{"formula": "TaWS3Te", "sg": "Cm, no. 8", "case": "two-dimensional (2D) nanosheet, 1 layer", "xc": "mBEEF", "remark": "doubtful", "workfunction [eV]": 5.95}
{"formula": "MnCoGa", "sg": "I4mm, no. 107", "xc": "PBEsol", "average volume per atom [Å3/atom]": 12.1}
{"formula": "YInO3", "sg": "P63cm, no. 185", "case": "Si_In, 1 in 6", "xc": "HSE06", "remark": "doubtful: the cell isn't fully relaxed", "substitutional energy [eV]": -1.50}
{"formula": "ZnBi2F8", "sg": "C2/m, no. 12", "case": "O_F (next to 1 Bi and 1 Zn), 1 in 32", "xc": "HSE06", "calculated largest gap near E_F [eV]": 3.464, "calculated occupied-unoccupied gap [eV]": 3.464, "net μ_spin per cell [Bohr magnetons]": 1, "maximum local spin moment [Bohr magnetons]": 0.869}
{"formula": "MgIrZn", "sg": "I4mm", "xc": "r2SCAN", "average volume per atom [Å3/atom]": 14.8}
{"formula": "SrCa2Zn2Ga2(11-20) surface", "sg": "R-3m, no. 166", "case": "9.0 Å film", "xc": "r2SCAN", "average nearest-neighbor distance [Å]": 2.764, "separation of the film's two opposite outermost atomic planes [Å]": 7.151, "shortest interatomic distance d_min [Å]": 2.490}
{"formula": "Cd3B2O6", "sg": "P-1, no. 2", "case": "V_Cd[0] (site 3 of 3), 44-atom cell", "xc": "PBEsol", "remark": "doubtful: the cell isn't fully relaxed", "net μ_spin per cell [Bohr magnetons]": 1.082, "maximum local spin moment [Bohr magnetons]": 0.179}
{"formula": "Co5Cu", "sg": "P-6m2", "xc": "MEAM (force field)", "elastic constant C44 [GPa]": 67.43, "VRH Poisson's ratio": 0.320, "polycrystalline longitudinal elastic wave velocity v_l [km s⁻¹]": 5.834, "transverse wave speed c_T in a polycrystalline solid [km s⁻¹]": 3.005, "elastic Debye temperature θ_D [K]": 447.5}
{"formula": "WCoPt2(1 0 0) surface", "sg": "I4/mmm, no. 139", "case": "7.5 Å film", "xc": "HSE03", "DOS within ~0.2 eV of E_F [states/eV per atom]": 0.431, "spin polarization around the Fermi energy [%]": -19.08, "maximum local spin moment [Bohr magnetons]": 2.105}
{"formula": "Ag4Al", "sg": "C2/m, no. 12", "case": "Au_Ag, 1 in 24", "xc": "vdW-DF", "DOS within ~0.4 eV of E_F [states/eV per atom]": 0.271}
{"formula": "Pb2Sn2SeTe3(0 1 0) surface", "sg": "C2/m, no. 12", "case": "6.7 Å film", "xc": "PET-OMat-S (machine-learned potential)", "surface energy [J/m^2]": 0.40}
{"formula": "Au3Sb2", "sg": "Ibam", "case": "(010) surface, 22.7 Å film", "xc": "LDA", "remark": "doubtful: it includes the strain energy of another functional's geometry", "surface energy [J/m^2]": 0.78}